DFT results

triclinic Ru2SO6 [P1] was studied in r2SCAN+rVV10, where its density equals 5.02 g/cm³, its energy above competing phases equals 64 meV/atom, its cohesive energy equals 4.89 eV/atom and its states at Fermi level equals 0.21 per eV per atom.
Within r2SCAN, YZn4Ge2 [C2/m] is found to have a density of 6.53 g/cm³, an energy above competing phases of 45 meV/atom, a cohesive energy of 2.85 eV/atom and a states at Fermi level of 0.22 per eV per atom.
Within r2SCAN+U+rVV10, monoclinic Y2BiNiO6 [P2_1] is found to have a density of 7.10 g/cm³ and an energy above competing phases of 88 meV/atom.
orthorhombic Y2TiO5 was studied in r2SCAN+rVV10, where its density equals 4.94 g/cm³ and its cohesive energy equals 7.25 eV/atom.
NaCdBi [P4/nmm] was studied in r2SCAN+rVV10, where its density equals 6.73 g/cm³, its energy above competing phases equals 12 meV/atom, its cohesive energy equals 1.99 eV/atom and its states at Fermi level equals 0.00 per eV per atom.
Within r2SCAN, TlBiO4 [P2/c] is found to have a density of 9.50 g/cm³, an energy above competing phases of 47 meV/atom, a cohesive energy of 3.45 eV/atom and a states at Fermi level of 0.04 per eV per atom.
Within r2SCAN, trigonal MgCoC [P3m1] is found to have a density of 3.81 g/cm³, an energy above competing phases of 62 meV/atom, a cohesive energy of 4.62 eV/atom and a states at Fermi level of 0.46 per eV per atom.
Within r2SCAN+rVV10, triclinic Bi2PN [P1] is found to have a density of 7.54 g/cm³, an energy above competing phases of 82 meV/atom, a cohesive energy of 3.46 eV/atom and a states at Fermi level of 0.10 per eV per atom.
Within r2SCAN, monoclinic BaSnSb2S6 [P2_1/c] is found to have a density of 4.37 g/cm³, an energy above competing phases of 15 meV/atom and a cohesive energy of 3.64 eV/atom.
Within r2SCAN, orthorhombic Sc2Ge5 [Imma] is found to have a density of 5.20 g/cm³, an energy above competing phases of 39 meV/atom, a cohesive energy of 4.39 eV/atom and a states at Fermi level of 0.31 per eV per atom.
Within r2SCAN, SrCaAu2As2 [P63/mmc] is found to have a density of 7.89 g/cm³, an energy above competing phases of 12 meV/atom, a cohesive energy of 3.76 eV/atom and a states at Fermi level of 0.13 per eV per atom.
Experiment gives Mn5(HAsO4)2(AsO4)2·4H2O (C2/c) a density of 3.72 g/cm³ (villyaellenite, calculated from X-ray cell). miguelromeroite (Mn5(HAsO4)2(AsO4)2·4H2O) was studied in r2SCAN+U, where its density equals 3.66 g/cm³ and its energy above competing phases equals -6 meV/atom.
Within r2SCAN, Ca5GeP2 [I4/mcm] is found to have a density of 2.66 g/cm³, a cohesive energy of 3.68 eV/atom and a states at Fermi level of 0.062 per eV per atom.
trigonal SnMoN [P-3] was studied in r2SCAN+rVV10, where its density equals 6.53 g/cm³, its energy above competing phases equals 93 meV/atom, its cohesive energy equals 5.07 eV/atom and its states at Fermi level equals 0.30 per eV per atom.
monoclinic CuAuO(SeO3) [P2_1/c] was studied in r2SCAN+rVV10, where its density equals 6.85 g/cm³, its energy above competing phases equals 64 meV/atom and its cohesive energy equals 3.72 eV/atom.
Within r2SCAN, monoclinic PtAuO4 [P2_1/c] is found to have a density of 11.43 g/cm³, a cohesive energy of 3.67 eV/atom and a states at Fermi level of 0.166 per eV per atom.
tetragonal Gd4O5 [I4cm] was studied in r2SCAN+rVV10, where its density equals 7.50 g/cm³, its energy above competing phases equals 29 meV/atom and its cohesive energy equals 6.95 eV/atom.
As measured, MnFeO3 (bixbyite, Ia-3) has a density of 5.032 g/cm³ (X-ray). MnFeO3 [R3] was studied in r2SCAN, where its density equals 5.30 g/cm³, its cohesive energy equals 5.13 eV/atom and its states at Fermi level equals 0.26 per eV per atom.
Within r2SCAN, Mn2Ga2Sn3Si2 [I4/mmm] is found to have a density of 6.78 g/cm³, an energy above competing phases of 135 meV/atom, a cohesive energy of 3.49 eV/atom and a states at Fermi level of 0.45 per eV per atom.
Ca2WAl [Pmma] was studied in r2SCAN, where its density equals 4.12 g/cm³, its energy above competing phases equals 64 meV/atom, its cohesive energy equals 4.03 eV/atom and its states at Fermi level equals 0.55 per eV per atom.
Within r2SCAN, triclinic Mn2Al13 [P-1] is found to have a density of 3.27 g/cm³, an energy above competing phases of 62 meV/atom, a cohesive energy of 3.61 eV/atom and a states at Fermi level of 0.37 per eV per atom.
monoclinic Ba6MgHf3RuOsO18 [Pm] was studied in r2SCAN, where its density equals 7.83 g/cm³ and its cohesive energy equals 6.27 eV/atom.
Rb2HgP [R-3m] was studied in r2SCAN+rVV10, where its density equals 4.77 g/cm³, its energy above competing phases equals 30 meV/atom and its cohesive energy equals 1.88 eV/atom.
NiMo2N3 [P-31m] was studied in r2SCAN, where its density equals 8.43 g/cm³, its energy above competing phases equals 65 meV/atom, its cohesive energy equals 5.42 eV/atom and its states at Fermi level equals 0.25 per eV per atom.
Within r2SCAN+rVV10, Fe3As4 [C2/m] is found to have a density of 7.58 g/cm³, a cohesive energy of 3.95 eV/atom and a states at Fermi level of 0.367 per eV per atom.
cubic TiFeIr2 [Fm-3m] was studied in r2SCAN, where its density equals 14.35 g/cm³, its cohesive energy equals 6.45 eV/atom and its states at Fermi level equals 1.097 per eV per atom.
Within r2SCAN, Au2RuO5 [Pmmm] is found to have a density of 8.60 g/cm³, an energy above competing phases of 168 meV/atom, a cohesive energy of 3.79 eV/atom and a states at Fermi level of 0.34 per eV per atom.
TlOsO3 [R-3] was studied in r2SCAN, where its density equals 8.30 g/cm³ and its cohesive energy equals 4.73 eV/atom.
triclinic LaMn3AlN4 [P-1] was studied in r2SCAN, where its density equals 5.83 g/cm³, its energy above competing phases equals 71 meV/atom and its cohesive energy equals 5.01 eV/atom.
Within r2SCAN, W2Ge [P-1] is found to have a density of 13.47 g/cm³, an energy above competing phases of 126 meV/atom, a cohesive energy of 6.48 eV/atom and a states at Fermi level of 0.27 per eV per atom.
hexagonal Na3FeSc2Ir2O9 [P-6m2] was studied in r2SCAN, where its density equals 6.41 g/cm³ and its cohesive energy equals 5.35 eV/atom.
Within r2SCAN, orthorhombic Ni2GaAl3O8 [C222_1] is found to have a density of 4.98 g/cm³, an energy above competing phases of -13 meV/atom and a cohesive energy of 5.77 eV/atom.